Computed values

beta-N₄Si₃, pair made of aluminum at the silicon position and a silicon-on-nitrogen antisite defect (Al_{Si}–Si_{N}), most stable configuration of each charge state
functional: DD-r2SCAN
remark: the pair may not be bound; not checked against measurements
lowest principal value of the elastic dipole (positive if it expands the crystal) (charge -2, Fermi level at the valence band top): 11.2 eV
middle principal value of the elastic dipole (positive if it expands the crystal) (charge -2, Fermi level at the valence band top): 29.1 eV
highest principal value of the elastic dipole (positive if it expands the crystal) (charge -2, Fermi level at the valence band top): 36.0 eV

zinc-blende Si₀.₅Ge₀.₅, technetium at the silicon position (Tc_{Si}), an ordered alloy, charge 0, spin 1/2, about D2d symmetry, nucleus: Si with 4 Ge at 2.40 Å, 7.84 Å from the atom with the most spin, mean of 4 alike
functional: HSE06 hybrid DFT
remark: the isotropic part lacks core polarization
principal ²⁹Si hyperfine value (smallest in size): -0.72 MHz
principal ²⁹Si hyperfine value (middle in size): -0.88 MHz
principal ²⁹Si hyperfine value (largest in size): -1.16 MHz

Mo3Al (Pm-3n), Na migration by the vacancy mechanism, on Mo's site, paired with a vacancy of Mo, rich limits set by the pure elements or spontaneous vacancies, ignoring other compounds
functional: PBEsol on r2SCAN geometries
remark: the same calculation in r2SCAN missed its lab check; an upper bound; diffusion in real samples may be far faster
activation energy of diffusion with equilibrium vacancies (Mo-rich): 5.86 eV
activation energy of diffusion with equilibrium vacancies (Al-rich): 5.54 eV

AlN (P63mc), cleavage through a sheet of Si on Al sites in the (10-10) plane, wurtzite structure, 1.62 Si per nm² or 1 per 4 primitive cells of the plane, neutral cell, cut between atomic planes 1.79 Å apart, with Al and N outermost on both sides
functional: r2SCAN+rVV10 on r2SCAN geometries
remark: not checked against measurements; may depend on the slab's thickness
change in the relaxed work of separation per Si atom (its segregation energy from the crystal to the new surface, negative if it embrittles): -2.81 eV
relative change in the relaxed work of separation (from the pure crystal's): -13.9 %
relaxed work of separation (both faces together): 4.51 J/m²

Al₃Pd₂ (P3̄m1), (112̄0) face, D513, slab thickness 16.9 Å, 1×1 in-plane cell relaxed, both faces terminated by Pd and Al, cleaved between layers 2.11 Å apart, for Al lying 0.08 Å below the outermost atom
functional: r2SCAN meta-GGA
outward displacement from the bulk site: -0.07 Å
lateral displacement from the bulk site: 0.07 Å
Bader charge: 1.38 e
shortest Al-Pd distance: 2.548 Å

clean tantalum (110) surface, ordered monolayer of the phosphonic acid C4H11O3P (R-PO(OH)2 → RPO3H* + ½ H2, R = butyl), packing density 3.72 molecules/nm², 2 per supercell
functional: optB88-vdW on rev-vdW-DF2 geometries
remark: this kind of calculation missed its lab check; such changes were mostly too negative; noisy by about 0.05 eV
change in work function on coating: -2.73 eV

α-Al₂O₃ (R3̄c), pair made of fluorine at the oxygen position and gallium at the aluminum position (F_{O}–Ga_{Al}), charge 0, spin 1/2, about C1 symmetry, nucleus: O with 3 Al at 1.82 to 1.92 Å and 1 Ga at 1.94 Å, 1.94 Å from the atom with the most spin
functional: HSE06 hybrid DFT
remark: this charge is never the stable one
net p spin on the atom (in its PAW sphere): 0.067 electrons

amorphous oxide of Ga and Zn in the atomic ratio 1:5, O atom (bonded to 1 Ga and 2 Zn at 1.86 to 1.95 Å), undefected host, quenched structure no. 6
functional: r2SCAN with semicore states
remark: such values missed their lab check; a learned potential made the glass
quadrupole coupling C_Q of ¹⁷O: 4.49 MHz

diffusion of the pair of substitutional S and a vacancy on Si sites along the coincidence interface of C54 TiSi2(001) with two sheets of graphene, matched at 1:4 surface cells, rotated by 0.1°, graphene strained by -2.8% and -3.4%, with a the shortest axis and c the longest
functional: r2SCAN+rVV10
remark: the same calculation in r2SCAN missed its lab check; an idealized interface
migration barrier (along [110]): 2.62 eV
migration barrier (in the plane, perpendicular to [110]): 2.62 eV
migration barrier in the easiest direction minus the bulk's: 1.71 eV
migration barrier in the easiest direction minus the bulk's, plus the segregation energy: -1.32 eV

non-crystalline In–Ga–Zn oxide with [In]:[Ga]:[Zn] = 1:1:4, Zn atom (bonded to 4 O; 3.00 Å from the defect) at an O vacancy (charge 0; the missing O was bonded to 3 Zn; nearest metals Zn at 1.6 Å, Zn at 1.7 Å, Zn at 2.1 Å, Zn at 3.0 Å and Zn at 3.0 Å)
functional: r2SCAN meta-GGA
remark: such values missed their lab check; a learned potential made the glass
quadrupole coupling C_Q of ⁶⁷Zn: 17.5 MHz
field-gradient asymmetry η: 0.44

amorphous In-Ga-Zn oxide (In:Ga:Zn = 3:2:1), hydroxyl's O at interstitial H (charge -1; with two electrons trapped on metals)
functional: r2SCAN ΔSCF
remark: a learned potential made the glass; without the cell's charged background, about 0.2 eV higher per unit of positive charge; most sites may ionize in a larger cell; some sites aren't minima in HSE06; some sites include a lasting rearrangement of the glass; most sites are probably less stable than at charge +1
core-level O 1s binding-energy shift (relative to its element's mean in the defect-free film, mean over the 6 sites where it's bonded to 1 In and 1 Ga): 1.42 eV
core-level O 1s binding-energy shift (relative to its element's mean in the defect-free film, mean over the 3 sites where it's bonded to 1 In, 1 Ga and 1 Zn): 0.71 eV

non-crystalline In–Ga–Zn oxide with [In]:[Ga]:[Zn] = 2:1:1, In atom (bonded to 5 O; to 6 O without the defect; 2.85 Å from the defect) at interstitial H (charge -1; as a hydroxyl; nearest metals In at 2.4 Å, Ga at 2.5 Å, In at 2.8 Å, In at 2.8 Å and In at 3.2 Å)
functional: LAK on r2SCAN geometries
remark: such values missed their lab check, which had only other elements; a learned potential made the glass; it may ionize in a larger cell; metals trap two of the electrons, and in HSE06 such forms are almost never as stable as charge +1; includes a lasting rearrangement of the glass
quadrupole coupling C_Q of ¹¹⁵In: -265 MHz

amorphous SiO₂ slab with an areal density of 4.1 OH per nm², etch step (*O)3Si(OH) + HCl(g) + H2O(g) → (*O)3SiCl + H2O(g) + H2O(g) (HCl replacing OH, with H2O as the proton's relay), initial first coordination shell of one Si: four O neighbors at 1.59, 1.61, 1.64, 1.65 Å, in-plane cell area 1.45 nm²
functional: ωB97M-V//r2SCAN+rVV10 with a CCSD(T) cluster correction
remark: not checked against measurements; a proton is already shared or passed in the adsorbed state; one patch of a glass that a learned potential made; one site of one small amorphous model; the surface is metastable, as it has a lower form
co-adsorption energy of both molecules before reaction (negative if bound): -0.92 eV

decomposition of adsorbed Ir(acac)3 to adsorbed Ir(acac)2 and adsorbed acetylacetonate on the iridium (211) surface precovered with 2.2 boron atoms per square nanometer, 1.82 nm² cell, acac: acetylacetonate
functional: harmonic transition-state theory on RPBE//rev-vdW-DF2
remark: DFT didn't follow the whole path; may be too fast, as any rise to the separated fragments isn't counted
log10 of the forward rate constant in s⁻¹ (200 °C): 0.8
log10 of the forward rate constant in s⁻¹ (300 °C): 2.8
log10 of the forward rate constant in s⁻¹ (400 °C): 4.2
log10 of the reaction probability per collision from the gas (300 °C): -18.4

OZn (P6₃mc), wurtzite phase, tensile loading along [0001] at a fixed pressure of −2 GPa, remaining stresses relaxed, stress and strain measured from the hydrostatically loaded crystal
functional: r2SCAN meta-GGA
distance between the Zn-O neighbours that the load stretches most (at 12.5% tensile strain): 2.105 Å
distance between the Zn-O neighbours that the load stretches most (at 15% tensile strain): 2.180 Å
distance between the Zn-O neighbours that the load stretches most (at 15.6% tensile strain): 2.212 Å
distance between the Zn-O neighbours that the load stretches most (at 16.2% tensile strain): 2.240 Å
distance between the Zn-O neighbours that the load stretches most (at 17.5% tensile strain): 2.593 Å

reaction Rh(PF3)* → Rh* + PF3* on Si-terminated MnP-type RhSi(011) (axes b < a < c) precovered with 15.2 Si per nm², surface cell area 1.58 nm²
functional: r2SCAN+rVV10//rev-vdW-DF2
remark: this method puts whole depositions too far uphill
reaction energy (each species adsorbed separately): 1.70 eV